Calculations on La3BeCrS7 [No. 173] with r2SCAN meta-GGA yield a bulk modulus B of 59 GPa.
Calculations on SrGd2O4 [No. 62] with r2SCAN meta-GGA yield a bulk modulus B of 107 GPa.
Calculations on CrTi3Te6 [No. 148] with r2SCAN meta-GGA yield a bulk modulus B of 44 GPa.
With r2SCAN+rVV10, we obtain for 2H-GaS a bulk modulus B of 35 GPa. Measurements on GaS (P63/mmc) find a bulk modulus of 37 GPa.